Calculated properties

DFT (LDA) gives CsBa2PI2 (space group P-6m2) an effective mass of electrons of 0.37 mₑ.
PBE+SOC gives CaTiO3 (space group P4mm) (on the lattice of PbTiO3) an effective mass of electrons of 0.68 mₑ.
WC predicts that Sr2MgB2O6 (space group C2/m) (+1.5% biaxial strain in the (010) plane) has an effective mass of electrons of 0.45 mₑ.
DFT-PBEsol gives HfZrGe2O8 (space group I-4) (-1.5% biaxial strain in the (001) plane) an effective mass of electrons of 0.87 mₑ.
rSCAN gives YGa5N6 (space group P-3m1) an effective mass of electrons of 0.27 mₑ.
RPBE predicts that fluorite-type SrCl2 (space group Fm-3m) has an effective mass of electrons of 0.35 mₑ.
GFN1-xTB (tight binding) predicts that ordered Ge0.2Si0.8 (space group R3m) (+1% biaxial strain in the (10-10) plane) has an effective mass of electrons of 0.36 mₑ.
AM05 gives SiO2 (space group C2/c) (-0.8% biaxial strain in the (010) plane) an effective mass of electrons of 0.56 mₑ. In the lab, SiO2 (amorphous) shows an electron mass of 0.5 m_e (film, tunnelling effective mass, thermally grown thin oxide, Fowler-Nordheim tunnelling).
DFT-PBE predicts that ordered GaP0.5As0.5 (space group P3m1) (on the lattice of Al2PAs) has an effective mass of electrons of 0.10 mₑ.
DFT-PBE gives Zn3InAlO6 (space group R3m) (-0.75% uniaxial strain along [11-20]) an effective mass of electrons of 0.23 mₑ.
DFT-PBEsol gives Sr2HfZrO6 (space group P4/mmm) an effective mass of electrons of 0.49 mₑ.
r2SCAN+D3(BJ) predicts that Mg2GeSiO6 (space group R3) has an effective mass of electrons of 0.42 mₑ.
DFT-PBEsol gives Cd3TeO6 (space group P21/c) (-1% biaxial strain in the (001) plane) an effective mass of electrons of 0.17 mₑ.
rSCAN predicts that TiGeSi2O8 (space group Immm) (+1% biaxial strain in the (100) plane) has an effective mass of electrons of 1.17 mₑ.
DFT-PBE gives GeSn2N4 (space group P2_1/m) an effective mass of electrons of 0.11 mₑ.
DFT-PBEsol predicts that Cs2Ge2Cl3Br3 (space group Cm) (at 0.5 GPa) has an effective mass of electrons of 0.12 mₑ.
DFT-PBEsol gives Ga3AlAs3Sb (space group Cm) an effective mass of electrons of 0.04 mₑ.
DFT (LDA) gives BiNbC2 (space group P63mc) (at 0.5 GPa) (remark: doubtful: the gap is so narrow that the bands may be inverted) an effective mass of electrons of 0.45 mₑ.
r2SCAN+rVV10 predicts that Ga5AlSb6 (space group P3m1) has an effective mass of electrons of 0.07 mₑ.
DFT-r2SCAN gives scheelite HfGeO4 an effective mass of electrons of 0.78 mₑ.
DFT-PBE gives In2GaAlO6 (space group Cm) (+1% biaxial strain in the (100) plane, other dimensions held) an effective mass of electrons of 0.22 mₑ.
DFT-r2SCAN predicts that NaZnCO3F (space group P-6m2) (at 6 GPa) has an effective mass of electrons of 0.45 mₑ.
DFT-PBEsol gives Ti2SnSiO8 (space group Pmmm) an effective mass of electrons of 0.77 mₑ.
AM05 predicts that ZrO2 (space group P4_2/nmc) (+4.5% shear strain between [001] and [100]) has an effective mass of electrons of 0.77 mₑ.